Calculated properties

| Formula | Symmetry | Case | Method | Remark | Result |
|---|---|---|---|---|---|
| ferroelectric LiTaO3 | R3c | Al on Li's site | r2SCAN meta-GGA | - | unpaired electron number in the q = +2 state 0.0; unpaired electron number in the q = +1 state 1 |
| Pca2₁ ZrO<sub>2</sub> with 6.25% La on cation sites and 3.12% F on anion sites | - | stress-free, one quasi-random Zr30La2O62F2 cell | r²SCAN+rVV10 | - | mean Born charge of lanthanum 4.36 e; mean Born charge of zirconium 5.35 e; mean Born charge of oxygen -2.68 e; mean Born charge of fluorine -1.60 e |
| 3C-SiC | F-43m, #216 | B replacing Si (BSi), 3C polytype, charge 0, spin 1/2, about C3v symmetry, nucleus: Si with 4 C at 1.89 Å, 4.65 Å from the atom with the most spin, mean of 3 alike | HSE06 hybrid DFT | the isotropic part lacks core polarization | ²⁹Si HFC A<sub>xx</sub> (principal value of smallest magnitude) -1.04 MHz; middle principal silicon-29 HFC value by magnitude -1.24 MHz; ²⁹Si A-tensor eigenvalue of greatest magnitude -4.22 MHz |
| an isolated pair of neutral Ca and Mo atoms | - | lowest electronic state found, classical scattering by the repulsive part of the potential, Ca striking Mo at rest, by laboratory energy | scalar-relativistic r²SCAN | not checked against measurements | nuclear stopping cross section at 142 eV 233 eV Å²; nuclear stopping cross section at 425 eV 431 eV Å²; nuclear stopping cross section at 1418 eV 767 eV Å²; nuclear stopping cross section at 4253 eV 1130 eV Å² |
| gas-phase protolysis Ir(EtCp)(cod) + CH3OH → Ir(CH3O)(cod) + EtCpH | - | EtCpH: 1-ethylcyclopentadiene, cod: 1,5-cyclooctadiene | transition-state theory with Eckart tunneling on PBE0-D3(BJ)//ωB97X-D3(BJ) | the same calculation in ωB97M-V missed its lab check on rates; in ωB97M-V at 300 °C it's limited by the products' separation, so only an upper bound; part of the path wasn't followed, so the barrier may be higher | log10 rate constant (cm3 molecule-1 s-1, 100 °C, high-P limit) -34.3; log10 rate constant (cm3 molecule-1 s-1, 200 °C, high-P limit) -28.6; log10 rate constant (cm3 molecule-1 s-1, 300 °C, high-P limit) -25.0; log10 rate constant (cm3 molecule-1 s-1, 400 °C, high-P limit) -23.0 |
| gas-phase dissociation Se(vinyl)Cl → SeCl + C2H3 | - | - | B2GP-PLYP-D3(BJ)//ωB97X-D3(BJ) | not checked against measurements | bond dissociation energy at 0 K 3.03 eV |
| low-density a-InGaZnO<sub>4</sub> (ρ = 5.53 g/cm³) | - | O atom (bonded to 2 Ga and 2 Zn at 1.90 to 2.18 Å), defect-free, quenched sample 2 | r²SCAN with semicore states | such values missed their lab check; a learned potential made the glass | C_Q (e²qQ/h) of ¹⁷O -3.35 MHz |
| β-Si<sub>3</sub>N<sub>4</sub>(0001) with mixed NH<sub>2</sub> (6.0 per nm²) and NH (6.0 per nm²) termination | - | reaction N-H* + HfI4 → N-HfI3* + HI (first ligand exchange), 1.50 nm² cell | transition-state theory on r²SCAN+rVV10 | this method missed its lab check on barriers; a lower path may exist; the products lie above the transition state | base-10 logarithm of the per-site rate (s⁻¹, per free site) of barrier crossing from the gas at 1 Torr and 400 °C 3.5 |
| isolated Ge⁰–In⁰ atom pair | - | lowest electronic state found, spin-unrestricted | scalar-relativistic r²SCAN | the basis may hold a barely bound electron too tightly | spin-squared expectation value ⟨S²⟩ at 0.45 Å 0.75 |
| isolated Xe⁰–Re⁰ atom pair | - | lowest electronic state found, head-on collision, by centre-of-mass energy | scalar-relativistic MP2 | not checked against measurements | classical turning point at 300 eV 1.023 Å; classical turning point at 1000 eV 0.761 Å; classical turning point at 3000 eV 0.560 Å |
| Ni at the Σ19 (116) symmetric tilt grain boundary about [1-10] in bcc Mo | - | one solute atom per 0.61 nm² | RPBE | only its sign in r2SCAN was checked against measurements | Rice-Wang embrittlement energy per solute atom, signed negative for embrittlers and positive for cohesion enhancers, solute at its lowest-energy site on either fracture surface -0.11 eV |
| a-SiO<sub>2</sub> with an OH site density of 4.1 sites/nm² | - | H2O adsorbed on a full inhibitor layer of ethanol (bound by EtOH + OH* → C2H5O* + H2O; 3.4 per nm²), 1.45 nm² cell | r²SCAN+rVV10 | one patch of a glass that a learned potential made; the slab has a lower form | μ<sub>cell</sub>(after adsorption) − μ<sub>cell</sub>(before adsorption), positive for the positive end outward -0.09 e Å; zero-point correction to the adsorption energy, ΔE<sub>ZPE</sub> 0.12 eV; adsorption entropy ΔS<sub>ads</sub> at 250 °C and 1 bar, harmonic approximation -153 J/(mol K) |
| an isolated pair of neutral Na and Si atoms | - | lowest electronic state found, relative to the separate atoms | scalar-relativistic ωB97M-V | not checked against measurements | interaction energy at a separation of 0.35 Å 1024.2 eV; interaction energy at a separation of 0.4 Å 740.1 eV; interaction energy at a separation of 0.45 Å 557.5 eV; interaction energy at a separation of 0.5 Å 436.5 eV; interaction energy at a separation of 0.6 Å 273.4 eV; interaction energy at a separation of 0.7 Å 158.9 eV |
| Cl dopant at the O site of amorphous Ga-Zn-O with cation ratio Ga:Zn = 1:1 | - | at an O site originally bonded to Ga at 1.83 Å, Ga at 1.88 Å, Zn at 1.99 Å | DD-PBE0 | a learned potential made the glass; not checked against measurements; one site in one model; includes a lasting rearrangement of the glass | charge-state transition level (+1/−1) under the CBM 0.45 eV |
| the reaction Ir(MeCp)(cod)* + O* → Ir(MeCp)* + cyclo[CH(O)CH2CH2CHCHCH2CH2CH]* on Ir(211) | - | cod: 1,5-cyclooctadiene | harmonic transition-state theory on RPBE//rev-vdW-DF2 | a much lower path may exist | log10 of the forward reaction rate per site in s⁻¹ at unit coverages and 200 °C -13.5; log10 of the forward reaction rate per site in s⁻¹ at unit coverages and 300 °C -8.6; log10 of the forward reaction rate per site in s⁻¹ at unit coverages and 400 °C -5.1; base-10 logarithm of the per-site reverse rate constant in s⁻¹ at 300 °C and unit coverages -17.6 |
| polar orthorhombic (Pca21) HfO<sub>2</sub> with Mg on 3.12% of the cation sites and compensating vacancies on 1.56% of the O sites | - | (111) film at +2% biaxial strain, one quasi-random Hf31MgO63 cell, single domain, axis 1 the long one and 3 along the polarization as counted from fluorite | DFT-LDA | not checked against measurements | stiffness coefficient C11 338 GPa; stiffness coefficient C22 388 GPa; stiffness coefficient C33 390 GPa; stiffness coefficient C23 124 GPa; stiffness coefficient C13 101 GPa; stiffness coefficient C12 127 GPa |